Computed values

| Crystal | Case | Theory | Shortest bond length Al-Ni [Å] | Longest bond length Al-Ni [Å] | Shortest bond length Al-Al [Å] | Longest bond length Al-Al [Å] | Bond length Al-N (to the adsorbate) [Å] |
|---|---|---|---|---|---|---|---|
| clean NiAl(110) | surface Al atom (bonded to 6 Ni and 2 Al, and to N of the adsorbate; 0.6 Å above the adsorbate-free surface's top heavy atom) beside intact adsorbed HfCp(NMe2)3, coverage = 1.08/nm2 | r2SCAN+rVV10 | 2.53 | 3.01 | 2.87 | 2.95 | 2.09 |